Computed values

* HfSiO4 (I41/amd), Y on Hf's site next to a vacancy of O, charge -1, atom: Y with 7 O at 2.22 to 2.40 Å, part of the defect: PBEsol ΔSCF on r2SCAN geometries (remark: such values missed their lab check, which had only other elements) Y 3d BE shift referenced to the yttrium-on-hafnium defect with charge -1 0.11 eV